Calculated properties

| Crystal | Space group | System | Functional | Result |
|---|---|---|---|---|
| YZnSbS | No. 166 | - | HSE06+D3(BJ) | softest optical mode frequency at q = 0 (negative if unstable) 41.52 cm⁻¹ |
| Kr | Pm-3n | - | vdW-DF2 | softest optical mode frequency at q = 0 (negative if unstable) 18.58 cm⁻¹ |
| Cu$_3$As | No. 221 | - | DFT (LDA) | softest optical mode frequency at q = 0 (negative if unstable) -111.5 cm⁻¹ |
| PbGeAs$_2$ | No. 122 | at the lattice parameters of CdGeAs$_2$ | DFT (PBEsol) | softest optical mode frequency at q = 0 (negative if unstable) -71.91 cm⁻¹ |
| Ni$_2$AuPb | No. 225 | - | DFT (LDA) | softest optical mode frequency at q = 0 (negative if unstable) 121.1 cm⁻¹ |
| Au3In | P4/mmm | - | hybrid DFT (HSE06) | softest optical mode frequency at q = 0 (negative if unstable) 52.17 cm⁻¹ |
| Ca$_2$CuO$_3$ | No. 71 | - | PET-MAD-S 1.6 (machine-learned potential) | softest optical mode frequency at q = 0 (negative if unstable) 167.2 cm⁻¹ |
| ZrSn$_2$O$_6$ | No. 162 | - | LDA+U | softest optical mode frequency at q = 0 (negative if unstable) 85.23 cm⁻¹ |
| Ag$_2$SI$_4$ | No. 87 | - | DFT (PBEsol) | softest optical mode frequency at q = 0 (negative if unstable) 34.11 cm⁻¹; ⟨ε$_∞$⟩ 8.164; polarization-averaged long-wavelength refractive index 2.857 |
| HfPtZn | Cmcm | - | SevenNet-l3i5 (machine-learned potential) | softest optical mode frequency at q = 0 (negative if unstable) 50.22 cm⁻¹ |
| Zr$_2$ZnSi$_2$ | No. 15 | - | PET-OMat-S (machine-learned potential) | softest optical mode frequency at q = 0 (negative if unstable) 106.3 cm⁻¹ |
| MgBePb$_2$P$_4$ | No. 82 | - | PET-OMAD-S (machine-learned potential) | softest optical mode frequency at q = 0 (negative if unstable) 62.30 cm⁻¹ |
| Ca$_2$Rh$_3$Ni | No. 166 | - | PET-OMat-S (machine-learned potential) | softest optical mode frequency at q = 0 (negative if unstable) 101.8 cm⁻¹ |
| D1a Ni$_4$W | - | - | PET-OMat-S (machine-learned potential) | softest optical mode frequency at q = 0 (negative if unstable) 169.4 cm⁻¹ |
| CdSnZn2Te4 | I-4 | -1.5% uniaxial strain along [001] | DFT (PBEsol) | softest optical mode frequency at q = 0 (negative if unstable) 25.70 cm⁻¹ |
| BaNiGe | No. 129 | - | MACE-MPA-0 (machine-learned potential) | softest optical mode frequency at q = 0 (negative if unstable) 34.96 cm⁻¹ |
| α-BiFeO$_3$ | - | -3% (0001) biaxial strain | hybrid DFT (HSE06) | softest optical mode frequency at q = 0 (negative if unstable) 87.51 cm⁻¹ |
| Sb$_2$Te$_2$Se | No. 11 | - | DFT (LDA) | softest optical mode frequency at q = 0 (negative if unstable) 31.72 cm⁻¹ |
| SnZrCl6 | R-3 | +1.6% uniaxial strain along [0001] | PET-MAD-S 1.6 (machine-learned potential) | softest optical mode frequency at q = 0 (negative if unstable) 30.02 cm⁻¹ |
| Ti2InSb3 | P-4m2 | - | DFT (PBEsol) | softest optical mode frequency at q = 0 (negative if unstable) 66.30 cm⁻¹; phonon resistivity ρ$_{ph}$ perpendicular to c at room temperature 31.79 μΩ cm; phonon-limited resistivity along the c axis at room temperature 141.1 μΩ cm; λ$_{ep}$ 0.394; electronic MFP λ$_e$ (T = 300 K) 5.368 nm |
| SBr | No. 41 | at p = 2 GPa | PET-OMat-S+D3(BJ) (machine-learned potential) | softest optical mode frequency at q = 0 (negative if unstable) 33.69 cm⁻¹ |
| Rb2CaCl2Br2 | I4/mmm | - | DFT (PBEsol) | softest optical mode frequency at q = 0 (negative if unstable) 34.47 cm⁻¹; ⟨ε$_∞$⟩ 2.724; polarization-averaged long-wavelength refractive index 1.650; birefringence (n$_e$ − n$_o$) 0.018 |
| Y$_2$Fe$_2$CSi$_2$ | No. 12 | at p = 4.5 GPa | PET-OMat-S (machine-learned potential) | softest optical mode frequency at q = 0 (negative if unstable) 156.4 cm⁻¹ |
| Au$_5$Sn | No. 155 | +1.5% strain applied along the [0001] axis | DFT (r2SCAN) | softest optical mode frequency at q = 0 (negative if unstable) 30.49 cm⁻¹ |
| CGe$_2$Si$_5$ | No. 156 | applied [11$\bar{2}$0]–[1$\bar{1}$00] shear of +1.5% | DFT (PBEsol) | softest optical mode frequency at q = 0 (negative if unstable) 68.39 cm⁻¹ |
| ordered Cs$_{0.6}$Li$_{0.4}$I | No. 44 | - | DFT (r2SCAN) | softest optical mode frequency at q = 0 (negative if unstable) 25.70 cm⁻¹; ⟨ε$_∞$⟩ 3.076; polarization-averaged long-wavelength refractive index 1.754 |
| BaLi$_2$SiTe$_3$Se | No. 8 | - | DFT (PBEsol) | softest optical mode frequency at q = 0 (negative if unstable) 45.27 cm⁻¹ |
| Li$_2$SrGeS$_4$ | No. 121 | - | DFT (r2SCAN) | softest optical mode frequency at q = 0 (negative if unstable) 107.3 cm⁻¹; mean κ$_{lat}$ (T = 300 K) 3.277 W/(m K); lattice thermal conductivity perpendicular to the c axis at room temperature 3.500 W/(m K); c-axis component of the lattice thermal conductivity tensor at room temperature 2.831 W/(m K); isotropic average of the lattice thermal conductivity tensor at room temperature in the absence of isotopic disorder 3.319 W/(m K) |
| CaZn$_4$Se$_4$Te | No. 44 | - | PET-MAD-S 1.6 (machine-learned potential) | softest optical mode frequency at q = 0 (negative if unstable) 26.45 cm⁻¹ |
| La$_3$In$_2$Ga | No. 164 | - | MACE-MPA-0 (machine-learned potential) | softest optical mode frequency at q = 0 (negative if unstable) 52.54 cm⁻¹ |
| Li$_2$CaPbBr$_6$ | No. 146 | - | PET-OMAD-S (machine-learned potential) | softest optical mode frequency at q = 0 (negative if unstable) 49.94 cm⁻¹ |
| YCu2Al3 | P6/mmm | +3% shear strain between [0001] and [11-20] | DFT (PBEsol) | softest optical mode frequency at q = 0 (negative if unstable) 121.8 cm⁻¹ |